First-principles data

## YLuO3 [P3m1], -3% biaxial strain in the (0001) plane
r2SCAN meta-GGA results
remark: doubtful
strain energy per atom: 25.16 meV per atom

## trigonal CdZnO$_{2}$ [No. 156], (10$\bar{1}$0)-plane biaxial strain: +1.5%
DFT (PBEsol) results
unit-cell edge length c: 5.721 angstrom
theoretical density: 6.188 g/cc
mean distance to the closest neighbouring atom: 2.023 angstrom
shortest O–neighbor distance in the first coordination shell: 1.947 angstrom
distance from O to its farthest first-shell neighbor: 2.208 angstrom
lattice strain Δd/d$_{0}$ of the (10$\bar{1}$0) planes: -1.981 %

## wurtzite cadmium telluride
DFT (PBE) results
modulus of rigidity (Hill average): 13.41 GPa
Young's modulus E in the Hill approximation: 35.72 GPa
elastic constant C$_{11}$: 54.46 GPa
elastic constant C$_{12}$: 28.61 GPa
elastic constant C$_{13}$: 22.49 GPa
experiment: CdTe (F-43m): shear modulus 14.2 GPa; CdTe (cubic, F-43m): Young's modulus 36.52 GPa

## monoclinic InGa$_{3}$Al$_{2}$N$_{6}$ [No. 8]
DFT (PBE) results
shortest Ga–neighbor distance in the first coordination shell: 1.931 angstrom
distance from Ga to its farthest first-shell neighbor: 2.025 angstrom